Compound	Case	Method	Remark	on-site force constant of Er along the softest direction [eV/Å²]	Intermediate principal on-site spring constant k_mid of erbium [eV/Å²]	on-site force constant of Er along the stiffest direction [eV/Å²]
diamond-cubic Ge	substitutional Er, net charge +1, off-centre Er in the optimised geometry	DFT-r2SCAN	rough, as its electronic state depends on the k-points; sensitive to a small gap between the defect's levels; its structure depends on the supercell's size	4.3	6.6	14.2